Computed values

Calculations on the reaction Ni(acac)2(g) + SiH3N(CH3)2(g) → NiSi(s) + 2 Hacac(g) + CH3NCH2(g) + H2(g) (Hacac: acetylacetone (enol), acac: acetylacetonate) with r2SCAN+rVV10//rev-vdW-DF2 (remark: this method missed its lab check, putting depositions too far uphill) yield a reaction energy from total electronic energies of 0.12 eV, a reaction Gibbs energy at 200 °C with all gaseous species at partial pressures of 1 bar of -1.40 eV, a reaction Gibbs energy at 300 °C with all gaseous species at partial pressures of 1 bar of -1.69 eV and a reaction Gibbs energy at 400 °C with all gaseous species at partial pressures of 1 bar of -1.98 eV. Calculations on a surface Ga atom (bonded to 3 N, and to N of the adsorbate; 1.8 Å below the adsorbate-free surface's top heavy atom) beside the adsorbed product of the step NH2* + N2H4 → NHNH2* + NH3 on (10-10) surface of GaN with one NH2 group bound to each outermost gallium atom and one hydrogen atom to each outermost nitrogen atom (surface coverage 1.01 nm⁻²) with HSE06 ΔSCF on r2SCAN+rVV10 geometries (remark: its lab check passed, but had no case like this; the product may have lower forms) yield an EB(Ga 2p3/2) − EB(substrate Ga 2p3/2) of 0.10 eV. With rev-vdW-DF2, we obtain for Re at the coincidence interface of Mo(110) with two sheets of graphene (solute density one per 1.12 nm², 16:22 coincidence cell, 6.2° rotation, graphene strained by -0.1% and -2.6%) (remark: the same calculation in r2SCAN missed its lab check; an idealized interface, with no sites tried inside the graphene) a Rice-Wang change in cleavage work per impurity atom (negative when embrittling), impurity left on the Mo side of the cleaved interface of 0.02 eV. Calculations on the aqueous cleavage of the Sn-O bond of Sn(OH)-OSnOH (a cluster model of SnO) by acid hydrolysis with H3O⁺ (3 further explicit waters, etchant at 1 mol/L, hydrolysis) with ωB97M-V/SMD//B3LYP-D4 (remark: this method missed its lab check; the change with temperature is unreliable; rough, as its top isn't a saddle; the metal has fewer neighbors than in many solids, so may react far more easily than its film; the metal may hold too few waters; ωB97M-V's barriers on metals are below measured ones; forms with a further bridge, which can be much lower, were left out) yield a Gibbs free energy barrier at 80 °C (largest rise from the reactants or any preceding minimum) of 38.4 kJ/mol, a lg(k/s⁻¹) per bond from Eyring theory at 80 °C and c(etchant) = 1 mol/L of 7.2, a Gibbs free energy barrier at 160 °C (largest rise from the reactants or any preceding minimum) of 38.8 kJ/mol and a lg(k/s⁻¹) per bond from Eyring theory at 160 °C and c(etchant) = 1 mol/L of 8.3. With rev-vdW-DF2//r2SCAN+rVV10, we obtain for Cl-adsorbed Ru(10-10) (θ = 6.5 Cl/nm², initially adsorbate-free surface) (surface unit cell of 0.92 nm²) (remark: r2SCAN+rVV10 missed its lab check on level shifts; r2SCAN+rVV10's magnetism here may be an artefact) a work function Φ of 5.16 eV and a modification-induced work function change, ΔΦ of 0.14 eV. With HSE06 on r2SCAN geometries, we obtain for a Ga atom (bonded to 4 O; 2.72 Å from the defect) at interstitial H (charge -1; as H on metal; nearest metals In at 1.8 Å, Zn at 2.0 Å, Ga at 2.7 Å, In at 2.8 Å and Zn at 2.9 Å) in amorphous InGaZnO_x (In/Ga/Zn molar ratio 3/1/2) (remark: such values missed their lab check; a learned potential made the glass; usually not the lowest form at this charge; includes a lasting rearrangement of the glass) a C_Q(⁷¹Ga) of 18.2 MHz. With rev-vdW-DF2, we obtain for an ordered monolayer of the amine C6H7N (R-NH2 → RNH2*, R = phenyl) on adsorbate-free wurtzite-structure ZnO(10-10) (molecular coverage 3.98 nm⁻², 2 per periodic cell) (remark: not checked against measurements) an average reaction energy per adsorbate (uncoated surface and gas as reference, negative = favourable) of -1.57 eV and a reaction energy per unit area relative to the uncoated surface and gas-phase molecules (negative = favorable) of -6.2 eV/nm². Calculations on a Ga atom (bonded to 4 O; 3.33 Å from the defect) at an O vacancy holding one H (charge +1; as H on metal; the missing O was bonded to 1 In and 2 Ga; nearest metals Ga at 1.8 Å, Ga at 2.2 Å, In at 3.3 Å, In at 3.4 Å and Ga at 3.5 Å) in amorphous In-Ga-Zn oxide (In:Ga:Zn = 1:2:1) with r2SCAN (remark: such values missed their lab check; a learned potential made the glass) yield a C_Q(⁷¹Ga) of 20.5 MHz and an asymmetry ηQ of the quadrupole coupling tensor of 0.59. With transition-state theory on r2SCAN+rVV10, we obtain for a single Co adatom at a close-packed step on the Mo(110) surface (remark: this method missed its lab check on barriers; the search for paths was incomplete; a saddle lies slightly off the traced path; functionals disagree on its spin; the slab's magnetism may be an artefact) an interlayer mass-transport rate per path, hopping mechanism, downward, at 25 °C of 0.014 s⁻¹, an interlayer mass-transport rate per path, hopping mechanism, downward, at 100 °C of 10 s⁻¹, an interlayer mass-transport rate per path, hopping mechanism, downward, at 250 °C of 20000 s⁻¹ and an interlayer mass-transport rate per path, hopping mechanism, downward, at 400 °C of 1.3e+06 s⁻¹. With HSE06 ΔSCF, we obtain for an N atom (bonded to 4 Si at 1.82 to 2.02 Å; 4.6 Å from the defect's centre; 5.5 Å into the amorphous Si3N4 from the interface at the N face (000-1) of GaN) at an N vacancy (charge +3; 5.1 Å into the amorphous Si3N4 from the interface at the Ga face (0001) of GaN) in a stack of Si3N4/GaN (polar faces) (remark: atoms' shifts narrowly missed their lab check; one small model of the interface; includes a wider rearrangement of the stack; a lower structure may be missing) a N 1s BE shift vs. the same atom without the defect of 2.02 eV. Calculations on a gallium dopant on an aluminum site adjacent to a calcium dopant on an aluminum site in 2H-AlN (charge +1, spin 1, about C1 symmetry, nucleus: Ca with 5 N at 2.16 to 2.86 Å, part of the defect, 2.22 Å from the atom with the most spin) with r2SCAN on HSE06 geometries (remark: the isotropic part lacks core polarization) yield a ⁴³Ca Fermi-contact hyperfine constant of -11.5 MHz and an anisotropic ⁴³Ca hyperfine constant b (A∥ = a + 2b) of 3.51 MHz. Calculations on the reaction NH3 → NH2* + H* (dissociative adsorption) on bare RuO2(110) facet (surface cell area 1.18 nm²) with transition-state theory on r2SCAN+rVV10 (remark: this method missed its lab check on barriers; r2SCAN+rVV10's magnetism here may be an artefact) yield a log10(k/s⁻¹) from the adsorbed state at 100 °C of 6.1, a log10(k/s⁻¹) from the adsorbed state at 200 °C of 7.4, a log10(k/s⁻¹) from the adsorbed state at 300 °C of 8.3 and a log10(k/s⁻¹) from the adsorbed state at 400 °C of 8.9.